rev-vdW-DF2 run on the reaction cyclo[C(O)CHCH2CHCHCHCHCH]* → cyclo[C(O)CCH2CHCHCHCHCH]* + H* on Rh(100) (remark: not checked against measurements) finished: reaction energy (each species adsorbed separately) = 0.49 eV
LAK with a full core hole on r²SCAN geometries run on amorphous 2:1:1 indium-gallium-zinc oxide, O atom (neighbours Ga at 1.95 Å (which has 5 O), Zn at 2.01 Å (4 O), In at 2.14 Å (6 O), Zn at 2.17 Å (6 O)), defect-free, quenched sample 8, 1 eV broadening, energy scale calibrated to ZnO's measured peak (remark: such values missed their lab check; a learned potential made the glass) finished: onset of the O K-edge absorption (where the cross-section reaches 0.25 Mb) = 532.11 eV, centroid of the O K-edge absorption (over 528 to 548 eV) = 538.08 eV, peak energy of the O K-edge absorption (1st of 3 peaks) = 534.7 eV, peak energy of the O K-edge absorption (2nd of 3 peaks) = 538.7 eV, peak energy of the O K-edge absorption (3rd of 3 peaks) = 545.3 eV
binary-encounter-Bethe (BEB) theory on Hartree-Fock orbitals with an ωB97M-V threshold run on gaseous PO2H, name: hydridodioxophosphorus (remark: this method missed its lab check) finished: peak total electron-impact ionization cross section = 5.38 Å²
r2SCAN run on amorphous 1:3:6 indium-gallium-zinc oxide, O atom (of those within 4 Å) whose 1s level changes most at interstitial H (charge -1) (remark: such values missed their lab check; a learned potential made the glass; some sites include a lasting rearrangement of the glass; most sites probably have a lower form) finished: size of the quadrupole coupling C_Q of ¹⁷O (mean over 32 sites) = 3.81 MHz, size of the quadrupole coupling C_Q of ¹⁷O (lowest of 32 sites) = 1.25 MHz, size of the quadrupole coupling C_Q of ¹⁷O (highest of 32 sites) = 5.79 MHz, scatter (1σ) of the size of the quadrupole coupling C_Q of ¹⁷O (over 32 sites) = 1.20 MHz, size of the quadrupole coupling C_Q of ¹⁷O (mean over the 5 sites where it's bonded to 2 Ga and 1 Zn) = 4.72 MHz, size of the quadrupole coupling C_Q of ¹⁷O (mean over the 9 sites where it's bonded to 1 Ga and 2 Zn) = 4.58 MHz